We ran r²SCAN on r²SCAN+rVV10 geometries on a surface Cl atom (bonded to Al of the adsorbate; 0.4 Å below the adsorbate-free surface's top heavy atom) beside reacted AlMe2Cl (split into CH3AlCl2 (with Cl from the slab, on Cl) and CH3 (on Si)) on dimerized (100) surface of Si0.5Ge0.5 with (2×1) periodicity and one chlorine atom adsorbed on each dimer atom (coverage 0.82 per nm²) (remark: one random arrangement of the alloy; other products may be lower) and found that its ground-state q_Bader(Cl) is -0.82 e and its Bader charge on core-ionised Cl, counting the hole's positive charge is -0.05 e.

We ran DD-r²SCAN on Mn on Zr's site in monoclinic ZrO2 in P21/c (net spin 4 μB at charge -1 and 5 μB at charge -2) (remark: such values missed their lab check) and found that its Eem for electron capture at q = -1 (vertical, if radiative) is 1.34 eV and its vertical electron photoionization energy of the defect in charge state -2 is 4.43 eV.

When the reaction Zr-O-H* + Ti(OMe)4 → Zr-O-Ti(OMe)3* + MeOH (next cycle's ligand exchange; following O-H* + ZrCl4 → O-ZrCl3* + HCl and then O-ZrCl3* + H2O → O-ZrCl2(OH)* + HCl and then O-ZrCl2(OH)* + H2O → O-ZrCl(OH)2* + HCl and then O-ZrCl(OH)2* + H2O → O-Zr(OH)3* + HCl; the grafted Zr is bonded to one O and one OH of the surface) on OH-terminated α-cristobalite SiO2(101) with 4.9 OH nm⁻² as single silanols (1.63 nm² cell) is calculated with r²SCAN+rVV10 (remark: charges from the smooth valence density), the effective Bader charge at the TS geometry of the H atom taking part in the reaction is 0.64 e and the effective Bader charge at the TS geometry of the Ti atom taking part in the reaction is 2.25 e.

When Cd on Ga's site next to P on N's site in wurtzite GaN in P63mc (charge 0, spin 1/2, about Cs symmetry, nucleus: N with 3 Ga at 1.90 to 1.92 Å and 1 Cd at 2.13 Å, 3.46 Å from the atom with the most spin, mean of 3 alike) is calculated with r²SCAN on HSE06 geometries, the quadrupolar coupling constant CQ for nitrogen-14 is -0.63 MHz and the Voronoi atomic spin population ρ is 0.073 electrons.

We ran DFT-PBEsol on S₁/h-BN monolayer (single adatom) (remark: not checked against measurements) and found that its Ead, free-atom reference (negative for exothermic adsorption) is -1.168 eV.

When an O atom (bonded to 2 In and 2 Zn; 3.68 Å from the defect) at an O vacancy holding one H (charge -1; as H on metal; the missing O was bonded to 1 In and 3 Zn; nearest metals Zn at 1.9 Å, Zn at 2.0 Å, Zn at 2.1 Å, In at 2.6 Å and Zn at 3.1 Å) in amorphous In-Zn oxide (In:Zn = 1:5) is calculated with DFT (r2SCAN) (remark: not checked against measurements; a learned potential made the glass; metals trap two of the electrons, and in HSE06 such forms are almost never as stable as charge +1; without the cell's charged background, about 0.2 eV higher per unit of positive charge; with the core hole its sign may differ), the initial-state O 1s binding energy relative to the average for oxygen in the defect-free film is 0.26 eV and the initial-state O 1s core-level binding energy shift relative to the same atom in the defect-free structure is 0.11 eV.

We ran r²SCAN+rVV10//rev-vdW-DF2 on HCOOH(ads) → HCOO(ads) + H(ads) on Ir(111) at a CH2CHCH2 precoverage of 2.9 nm⁻² (1.03 nm² cell) (remark: not checked against measurements) and found that its energy change of the surface reaction, each species adsorbed on its own is -0.96 eV.

When a Zn atom (bonded to 4 O; 3.33 Å from the defect) at an O vacancy holding one H (charge -1; as H on metal; the missing O was bonded to 4 In; nearest metals In at 2.1 Å, In at 2.1 Å, In at 2.5 Å, In at 2.6 Å and In at 2.8 Å) in amorphous mixed oxide of indium, gallium and zinc in the atomic proportions 3:1:1 is calculated with LAK on r²SCAN geometries (remark: such values missed their lab check; a learned potential made the glass; it may ionize in a larger cell; metals trap two of the electrons, and in HSE06 such forms are almost never as stable as charge +1), the C_Q (e²qQ/h) of ⁶⁷Zn is 15.8 MHz.

When Mg at the Σ9 (114)[1-10] symmetric tilt boundary in face-centred cubic Rh (substituting for Rh, 3.26 solute atoms per nm²) is calculated with LAK + Landauer transport (remark: the same calculation in r2SCAN missed its lab check on pure metals' clean boundaries; may not be converged), the change in specific resistance relative to the clean grain boundary is 0.193 fΩ m², the specific resistance is 0.592 fΩ m², the electron reflection coefficient R (mean) is 58.6 % and the ballistic Landauer conductance per unit area is 0.9898 ×10¹⁵ S/m².

We ran DFT (r2SCAN) on vanadium in an interstitial position in gallium(III) phosphide (in the lowest form on its migration path) (remark: not checked against measurements) and found that its V_rel (q = 0) is 8.5 Å^3.

When Sb on N's site in wurtzite AlN in P63mc (charge +3, spin 3/2, about C3v symmetry, nucleus: Al with 4 N at 1.85 to 1.91 Å, 4.93 Å from the atom with the most spin, mean of 6 alike) is calculated with DD-PBE0 on HSE06 geometries (remark: the ground state is unsure; the isotropic part lacks core polarization), the isotropic hyperfine parameter a for ²⁷Al is 2.10 MHz and the ²⁷Al anisotropic hyperfine constant b (A∥ = a + 2b) is 0.69 MHz.

We ran r²SCAN+rVV10 on rock salt-type GaN:Zn,Sn (12.5% Zn, 12.5% Sn, relative to all cations) (stress-free, one quasi-random Ga36Zn6Sn6N48 cell) and found that its mean atomic charge of Ga from Bader analysis is 1.74 e, its mean atomic charge of Sn from Bader analysis is 2.24 e, its mean atomic charge of Zn from Bader analysis is 1.21 e and its mean atomic charge of N from Bader analysis is -1.74 e.

When the gas-phase dissociative ionization e⁻ + Co(CO)2(NO)(NH3) → Co(CO)(NO)(NH3) + CO⁺ + 2 e⁻ is calculated with CCSD(T)//ωB97X-D3(BJ) (remark: not checked against measurements; some of this molecule's thresholds have a large triples correction), the thermochemical reaction threshold ΔE(0 K) is 15.34 eV.

When the adsorbed product of the step SiH4 → SiH3* + H* on pristine copper (110) substrate (coverage 0.93 per nm²) is calculated with r²SCAN on r²SCAN+rVV10 geometries (remark: the product may have lower forms), the work function (WF) of the surface with the adsorbed species is 4.53 eV.

When a chromium-for-silicon substitution (Cr_Si) in orthorhombic nickel monosilicide in Pnma, no. 62 (rich limits set by the pure elements or spontaneous vacancies, ignoring other compounds) is calculated with PBEsol on r²SCAN geometries (remark: not checked against measurements), the dissolution energy of Cr from bulk Cr (Ni-rich) is 1.20 eV and the dissolution energy of Cr from bulk Cr (Si-rich) is 2.39 eV.

When an ordered monolayer of the sulfonic acid C6H6O3S (R-SO3H → RSO3* + H*, R = phenyl, H* on a surface anion) on clean RuO2(110) surface is calculated with BEEF-vdW on rev-vdW-DF2 geometries (remark: not checked against measurements; r2SCAN+rVV10's magnetism here may be an artefact; a small difference, which magnifies errors; at one density or more, not every molecule is bonded to the surface; at one density or more, without spin, though the layer may be magnetic), the grafting energy per additional molecule between grafting densities of 3.40 and 5.10 nm⁻² (negative = favourable) is 0.3 eV.

We ran DFT (r2SCAN) on a Zn atom (bonded to 4 O; 3.07 Å from the defect) at interstitial H (charge -1; as H on metal; nearest metals Ga at 1.6 Å, Zn at 2.0 Å, Ga at 3.1 Å, Zn at 3.1 Å and Zn at 3.2 Å) in amorphous ternary oxide containing gallium and zinc in a mole ratio of 5 to 1 (remark: such values missed their lab check; a learned potential made the glass; usually not the lowest form at this charge; includes a lasting rearrangement of the glass) and found that its C_Q (e²qQ/h) of ⁶⁷Zn is 24.0 MHz and its quadrupolar asymmetry parameter ηQ is 0.51.

We ran DD-PBE0 on HSE06 geometries on the hydrogen–sodium complex (H_i–Na_Mg) in magnesia (charge -1, spin 1/2, about C3v symmetry) (remark: this charge is never the stable one) and found that its total hydrogen spin population is 0.55 electrons, its total magnesium spin population is 0.02 electrons, its total sodium spin population is 0.00 electrons and its total oxygen spin population is 0.43 electrons.

When gaseous BFCl2 (name: dichlorofluoroborane) is calculated with binary-encounter-Bethe (BEB) theory on G0W0 levels//ωB97X-D3(BJ) (remark: not checked against measurements), the total electron-impact ionization cross section Q_ion(15 eV) is 0.669 Å², the total electron-impact ionization cross section Q_ion(20 eV) is 2.52 Å², the total electron-impact ionization cross section Q_ion(30 eV) is 5.47 Å², the total electron-impact ionization cross section Q_ion(50 eV) is 8.12 Å², the total electron-impact ionization cross section Q_ion(70 eV) is 8.80 Å² and the total electron-impact ionization cross section Q_ion(100 eV) is 8.71 Å².

We ran hybrid DFT (HSE06) on Ge on Si's site near the interface of SiO2 on Si0.75Ge0.25(001) strained to Si (5.5 Å into the amorphous SiO2 from interface 2, at a site bonded to 4 O) (remark: one site in one model; shallow levels aren't counted) and found that its defect charge q stable over the whole Si0.75Ge0.25 bandgap is 0.00 e.

When a zirconium-for-lanthanum substitution (Zr_La) in rhombohedral lanthanum aluminum oxide is calculated with DFT (r2SCAN), the nearest-neighbour distance dNN of Zr (neighbour: O), charge +1 is 2.24 angstrom, the displacement of Zr from the lattice site in charge state +1 is 0.31 angstrom, the nearest-neighbour distance dNN of Zr (neighbour: O), charge 0 is 2.25 angstrom and the displacement of Zr from the lattice site in charge state 0 is 0.59 angstrom.

When the Al(C2H5)3 + CH3CH2OH → Al(CH3CH2O)(C2H5)2 + C2H6 protolysis transition state in the gas phase (singlet path) is calculated with ωB97X-D3(BJ), the length of the Al-C bond being cleaved is 2.13 angstrom, the MBO of the breaking Al–C bond is 0.67, the length of the H-O bond being cleaved is 1.17 angstrom, the MBO of the breaking H–O bond is 0.50, the d(Al–O) of the forming bond is 1.89 angstrom and the Mayer's bond order for the nascent aluminum-oxygen bond is 0.58.

When H3PO4-mediated In–As bond scission in the InAs model cluster InCl2(H2O)-AsH2 in water (3 further explicit waters, etchant at 1 mol/L, a path on which the metal first binds the new group) is calculated with ωB97M-V/C-PCM//B3LYP-D4 (remark: this method missed its lab check; the metal has fewer neighbors than in many solids, so may react far more easily than its film; the metal may hold too few waters; ωB97M-V's barriers on metals are below measured ones), the ΔG‡ at 25 °C (maximum rise in G from the reactants or any prior minimum) is 65.2 kJ/mol and the log10(k_Eyring/s⁻¹) per bond at 25 °C with 1 mol/L etchant is 1.4.

When gaseous ScMe3 (name: trimethylscandium) is calculated with G0W0@ωB97X-D3(BJ)//ωB97X-D3(BJ) (remark: not checked against measurements), the ionization energy of occupied level 1, counted from the highest, degenerate levels grouped is 9.0 eV, the ionization energy of occupied level 2, counted from the highest, degenerate levels grouped is 10.0 eV, the ionization energy of occupied level 3, counted from the highest, degenerate levels grouped is 13.3 eV, the ionization energy of occupied level 4, counted from the highest, degenerate levels grouped is 13.4 eV, the ionization energy of occupied level 5, counted from the highest, degenerate levels grouped is 21.1 eV and the ionization energy of occupied level 6, counted from the highest, degenerate levels grouped is 38.5 eV.